Formula, Case, Method, Remark, Most stable charge state q with Fermi level at the valence-band maximum of β-Ga₂O₃ [e], "Lowest-formation-energy charge state, E_F at CBM of β-Ga₂O₃ [e]"
V_O near the a-SiO₂/β-Ga₂O₃(2̄01) interface, "5.7 Å into the amorphous SiO2 from interface 1, at a site bonded to 2 Si", HISS, one site in one model; shallow levels aren't counted, 2, 0.00